* cobalt gallium boride (Co$_{10}$GaB$_3$) (space group Fm$\bar{3}$m), O interstitial: DFT-r2SCAN volume that one added O atom takes up 9.2 Å³, change of the cell's net moment with one O atom added 2.39 μB
* nickel silicide (Ni$_3$Si$_2$) (space group Cmcm), O interstitial: DFT-r2SCAN volume that one added O atom takes up 12.8 Å³, change of the cell's net moment with one O atom added 0.00 μB
* iridium germanide (IrGe) (space group Pnma), O interstitial: DFT-r2SCAN volume that one added O atom takes up 10.6 Å³, change of the cell's net moment with one O atom added 0.00 μB
* CoGaSn intermetallic (space group F$\bar{4}$3m), O interstitial: DFT-r2SCAN volume that one added O atom takes up 17.3 Å³, change of the cell's net moment with one O atom added 0.19 μB
* La2Sc2O5 (space group Imma), interstitial O: DFT-r2SCAN volume that one added O atom takes up 5.5 Å³, change of the cell's net moment with one O atom added 0.00 μB
* SrPr4Sn15 (space group P4/mmm), interstitial O: DFT-r2SCAN (remark: 4f moments left out) volume that one added O atom takes up 29.8 Å³, change of the cell's net moment with one O atom added 0.00 μB
* MnFe$_6$Co intermetallic (space group R$\bar{3}$m), O interstitial: DFT-r2SCAN volume that one added O atom takes up 9.6 Å³, change of the cell's net moment with one O atom added 1.56 μB
* La$_2$Co intermetallic (space group C2/m), O interstitial: r2SCAN+rVV10 volume that one added O atom takes up -12.4 Å³, change of the cell's net moment with one O atom added 0.00 μB
* FeThAsN (space group P4/nmm), O interstitial: DFT-r2SCAN volume that one added O atom takes up 16.9 Å³, change of the cell's net moment with one O atom added 1.83 μB
* Fe$_2$Co$_3$ intermetallic (space group I4/mmm), O interstitial: DFT-r2SCAN volume that one added O atom takes up 10.5 Å³, change of the cell's net moment with one O atom added 0.87 μB
* alpha-NiS (space group P63/mmc), interstitial O: DFT-r2SCAN volume that one added O atom takes up 121.2 Å³, change of the cell's net moment with one O atom added 0.00 μB
* manganese carbide (Mn$_3$C$_2$) (space group R$\bar{3}$c), O interstitial: DFT-r2SCAN volume that one added O atom takes up 6.6 Å³, change of the cell's net moment with one O atom added 0.72 μB
* Hf$_5$Si$_3$N (space group P6$_3$/mcm), O interstitial: DFT-r2SCAN (remark: with one N atom pushed out of its site) volume that one added O atom takes up 5.3 Å³
* Cu3SbTe4 (space group I-42m), interstitial O: r2SCAN+rVV10 volume that one added O atom takes up 7.0 Å³, change of the cell's net moment with one O atom added 0.00 μB
* nickel germanide (NiGe$_{64}$) (space group R$\bar{3}$m), O interstitial: DFT-r2SCAN volume that one added O atom takes up 10.4 Å³, change of the cell's net moment with one O atom added 0.00 μB
* CoSi4 (space group I4/mmm), interstitial O: DFT-r2SCAN volume that one added O atom takes up 15.6 Å³, change of the cell's net moment with one O atom added 0.00 μB